DFT results

DFT (LDA) run on cubic Ba2RhTaO6 (space group Fm-3m) (remark: doubtful) finished: hole mass (harmonic mean over directions) = 1.947 m_e